Computed values

ωB97X-D3(BJ) run on the transition state of the gas-phase protolysis WH2Cp2 + CH3SH → WH2(CH3S)Cp + CpH, singlet path finished: W-C distance (breaking bond) = 2.12 Å, W-C Mayer bond order (breaking bond) = 2.17, H-S distance (breaking bond) = 1.59 Å, H-S Mayer bond order (breaking bond) = 0.49, W-S distance (forming bond) = 2.43 Å, W-S Mayer bond order (forming bond) = 0.81